Simulation summary

Calculations on Nd2Mg3O2Br8 (space group #164) with DFT-r2SCAN (remark: 4f levels left out) yield a calculated minimum direct band gap of 4.23 eV. With the Bethe-Salpeter equation for an X-ray absorption spectrum (on r2SCAN's bands), we obtain for NOF (space group #31) a X-ray absorption cross section at the first maximum of the nitrogen K edge from the Bethe–Salpeter equation of 8.661 Mb. Calculations on the potassium scandium telluride KScTe2 (space group #156) with r2SCAN+rVV10 yield a volume per atom of 35 Å³ per atom. Calculations on Na13Y3C2P2 (space group #123) with DFT-r2SCAN yield an E_f of -0.4 eV per atom. Calculations on tetragonal SiS2 (space group I-42d) with DFT-HSE06 yield a net spin moment of 0.0 Bohr magnetons per atom. With DFT-r2SCAN, we obtain for the thallium lead oxide Tl2Pb2O3 (space group #199) a volume per atom of 28 Å³ per atom. Calculations on Cs2TeCl (space group C2/m) with r2SCAN+rVV10 yield a D_calc of 3.80 g/cm3, a formation energy with respect to competing phases of 94 meV/atom and an E_coh of 2.97 eV per atom. Calculations on SrHfO3 (space group Pnma) (temperature: 300) with Boltzmann equation in PET-MAD, on a structure that the potential relaxed and DFT didn't yield a κC/(κP + κC) at room temperature (phonon BTE, ML potential) of 12 %, a τ_4ph⁻¹/τ_tot⁻¹ for heat-carrying phonons at room temperature (machine-learned potential, Boltzmann equation) of 9 % and a Λ at κ_cum/κL = 0.5 (MLP-based phonon BTE, 300 K) of 8.6 nm. Calculations on InBO3 (space group #58) with DFT-r2SCAN yield a net spin moment of 0.0 Bohr magnetons per atom. Calculations on the lithium silver telluride Li3AgTe4 (space group #62) with r2SCAN+rVV10 yield a calculated Kane parameter Ep for the transition across the lowest direct bandgap of 0.34 eV. With DFT-HSE06, we obtain for PON (space group #145) a volume per atom of 11 Å³ per atom. With DFT-PBEsol, we obtain for the scandium cadmium tin carbide Sc2Cd6SnC (space group #166) (wavelength: 532, thickness: 10) a lowest of the three principal plasma energies of 1.90 eV, an ωp,mid/ωp,max (principal values) of 1, a reflectance R at λ = 532 nm of 85 %, a Q_LSP (−ε′/ε″) at 532 nm of 2.34, a L* colour parameter of 94 and a colour coordinate a* of 0.00. Calculations on Li2SrGeO4 (space group Pmn21) with DFT-r2SCAN yield an E_f of -2.4 eV per atom. Calculations on γ-Bi2WO6 with DFT-r2SCAN yield a maximum longitudinal piezoelectric stress coefficient of 4.28 C m⁻², a highest longitudinal piezoelectric charge constant of 47.0 pC/N, a maximum longitudinal piezoelectric voltage coefficient of 88.4 mV m/N, a maximum shear piezoelectric coefficient of 83.5 pC/N, a hydrostatic piezoelectric charge coefficient of 46.3 pC/N and a maximum electromechanical coupling coefficient k_t² of 36.4 %. With r2SCAN+rVV10, from the Fermi surface, we obtain for Lu2Pd2Pb (space group P4/mbm) a mean plasma energy ħω_p of 4.71 eV. Calculations on Li3PO2S2 (space group P21/c) with r2SCAN+rVV10 yield a D_calc of 2.25 g/cm3 and an E_coh of 4.37 eV per atom.